Calculated properties

Q: What does PBEsol on r2SCAN geometries give for Al on Ta's site (0.3 Å outside the electrode's outer plane; nearest its centre are Al at 0.0 Å, O at 1.8 Å and N at 1.8 Å) in a stack of amorphous Al2O3 between TaN(001) electrodes with 4.8 more O per nm² (remark: atoms' shifts narrowly missed their lab check; one small model of the interface; the stack has a lower, rebuilt form)?
A: The defect-induced O 1s core-level binding-energy shift without final-state effects, for an individual atom 1.8 Å from the defect centre is 0.21 eV, the defect-induced N 1s core-level binding-energy shift without final-state effects, for an individual atom 1.8 Å from the defect centre is -1.22 eV, the defect-induced N 1s core-level binding-energy shift without final-state effects, for an individual atom 1.9 Å from the defect centre is -0.80 eV, the defect-induced N 1s core-level binding-energy shift without final-state effects, for an individual atom 2.0 Å from the defect centre is -0.44 eV, the defect-induced N 1s core-level binding-energy shift without final-state effects, for an individual atom 2.5 Å from the defect centre is -0.14 eV and the defect-induced N 1s core-level binding-energy shift without final-state effects, for an individual atom 2.7 Å from the defect centre is -0.34 eV.

Task: estimate the PBEsol on HSE06 geometries result for an O vacancy (charge 0; 4.8 Å into the amorphous Al2O3 from the interface at the Ga face (0001) of GaN; nearest its centre are Al at 1.5 Å, Al at 1.6 Å and Al at 1.9 Å) in a stack of Al2O3-covered GaN(0001) (remark: atoms' shifts narrowly missed their lab check; one small model of the interface; the glass has partly ordered).
Answer: initial-state O 1s core-level shift (CLS) in binding energy due to the defect for a single atom at 2.8 Å from its centre (lower in value of 2 inequivalent sites there) -0.22 eV, initial-state O 1s core-electron binding energy shift (ΔCEBE) induced by the defect on one atom lying 2.8 Å from its centre, the higher in value of 2 classes at that radius 0.04 eV, change in O 1s binding energy on introducing the defect (initial-state model, 2-atom average for the lower-valued of 2 kinds of site 2.9 Å from the defect centre) -0.12 eV, initial-state O 1s core-electron binding energy shift (ΔCEBE) induced by the defect on one atom lying 2.9 Å from its centre, the higher in value of 2 classes at that radius 0.07 eV, defect-induced Al 2p core-level binding-energy shift without final-state effects, for an individual atom 2.9 Å from the defect centre 0.04 eV and defect-induced O 1s core-level binding-energy shift without final-state effects, for an individual atom 3.1 Å from the defect centre 0.00 eV

Task: estimate the PBEsol on HSE06 geometries result for an O vacancy with added N (charge +1; 0.1 Å into the amorphous InGaZnO4 from the interface; nearest its centre are N at 0.0 Å, O at 1.5 Å and Al at 1.9 Å) in a stack of a-Al2O3-coated a-InGaZnO4 (remark: atoms' shifts narrowly missed their lab check; one small model of the interface; includes a wider rearrangement of the stack).
Answer: initial-state O 1s core-level shift (CLS) in binding energy due to the defect for a single atom at 2.7 Å from its centre (lower in value of 2 inequivalent sites there) 0.10 eV, mean defect-induced chemical shift of the oxygen 1s binding energy (initial state, 2 atoms, higher-valued of 2 environments at 2.7 Å from the defect centre) 0.48 eV, defect-induced O 1s core-level binding-energy shift without final-state effects, for an individual atom 2.9 Å from the defect centre 0.09 eV, defect-induced O 1s core-level binding-energy shift without final-state effects, for an individual atom 3.1 Å from the defect centre 0.12 eV, defect-induced initial-state O 1s binding-energy shift averaged over 2 atoms 3.2 Å from the defect center 0.19 eV and defect-induced O 1s core-level binding-energy shift without final-state effects, for an individual atom 3.3 Å from the defect centre 0.42 eV

Task: estimate the PBEsol on HSE06 geometries result for an O vacancy (charge +2; 0.3 Å into the amorphous Al2O3 from the interface; nearest its centre are O at 0.2 Å, Al at 1.7 Å and Zr at 2.1 Å) in a stack of a-ZrO2-coated a-Al2O3 (remark: atoms' shifts narrowly missed their lab check; one small model of the interface; includes a wider rearrangement of the stack; atoms move off their sites; the defect has rebonded away from its first site).
Answer: defect-induced O 1s core-level binding-energy shift without final-state effects, for an individual atom 0.2 Å from the defect centre 0.02 eV, defect-induced Al 2p core-level binding-energy shift without final-state effects, for an individual atom 1.7 Å from the defect centre 0.34 eV, defect-induced Zr 3d core-level binding-energy shift without final-state effects, for an individual atom 2.1 Å from the defect centre 0.10 eV, defect-induced Zr 3d core-level binding-energy shift without final-state effects, for an individual atom 2.2 Å from the defect centre 0.56 eV, initial-state O 1s core-level shift (CLS) in binding energy due to the defect for a single atom at 2.4 Å from its centre (lower in value of 2 inequivalent sites there) -0.02 eV and initial-state O 1s core-electron binding energy shift (ΔCEBE) induced by the defect on one atom lying 2.4 Å from its centre, the higher in value of 2 classes at that radius 0.48 eV